First-principles data

Q: What does r2SCAN with semicore states give for an O atom (bonded to 2 Ga and 1 Zn at 1.84 to 1.98 Å) (the higher in coupling of 2 such) in a-InGaZnO4 (defect-free, quenched sample 7) (remark: such values missed their lab check; a learned potential made the glass)?
A: The ¹⁷O C_Q is 6.11 MHz.